When Ni on Si's site in diamond cubic Si (Fd-3m) (net spin 1 μB at charge -1 and 2 μB at charge -2) is calculated with HISS (remark: the spin is unsure; such values missed their lab check), the energy released on relaxing charge state -1 from the equilibrium geometry of charge state -2 to its own is 0.12 eV, the S_HR in charge state -1, from the geometry of charge state -2 is 5.5, the effective harmonic phonon energy of the q = -1 potential energy curve in the -1/-2 configuration coordinate diagram is 22 meV, the energy released on relaxing charge state -2 from the equilibrium geometry of charge state -1 to its own is 0.15 eV, the S_HR in charge state -2, from the geometry of charge state -1 is 7.5 and the effective harmonic phonon energy of the q = -2 potential energy curve in the -1/-2 configuration coordinate diagram is 19 meV.